First-principles data

- PdSnTe<sub>3</sub> in R-3m: r2SCAN+rVV10 shear modulus 22 GPa, tensile modulus 57 GPa
- CdZnO2 in I-42d, (112) surface: r²SCAN E<sub>surf</sub> 1.2 J/m²
- Ac<sub>2</sub>AsSe in R-3m: r²SCAN shear modulus 36 GPa, tensile modulus 92 GPa
- Ba<sub>3</sub>In<sub>2</sub>O<sub>6</sub> in I4/mmm: HSE06 magnetization M 0.0 Bohr magnetons per atom
- Hf<sub>2</sub>O(AsO<sub>4</sub>)<sub>2</sub> in C2/m: HSE06 calculated direct gap E<sub>g</sub>^dir 6.35 eV, calculated fundamental gap including spin–orbit effects 6.28 eV
- Ir6BeGa4Al in P4mm: r²SCAN bulk modulus 254 GPa
- Sc4Se3SCl4 in Cmm2: r2SCAN+D4 V/N 24 Å3/atom
- Zr2Ag2Al in P-3m1, (0001) surface: r²SCAN electron work function 3.4 eV